DFT results

r2SCAN+rVV10 shifted to the HSE06 gap predicts that C$_5$H$_6$ClN$_3$O$_2$ (#2) has a n(589 nm) nearly ⊥ bc of 1.53, a n (λ = 589 nm, E at 46° to b) of 1.96 and a principal refractive index at 589 nm (axis inclined 23° to c) of 2.15.
r²SCAN predicts that HfNbZn (#38) has a single-crystal elastic constant C44 of 1.5 GPa, a single-crystal elastic constant C55 of 80.5 GPa and a single-crystal elastic constant C66 of 72.8 GPa.